{"formula": "La10Ga3Ge3", "sg": "P-62m", "xc": "DFT-r2SCAN", "electrons outside the atoms per formula unit": 0.05}